First-principles data

r²SCAN run on substitutional Sn on Ni sites at the Σ3 (111)[1-10] STGB in CsCl-structured NiAl, solute coverage 1.76 atoms/nm² finished: shortest Sn-Ni distance = 2.37 Å, shortest Sn-Al distance = 2.69 Å, Bader charge of the Sn solute = -1.08 e, expansion normal to the boundary, relative to the clean one = 0.20 Å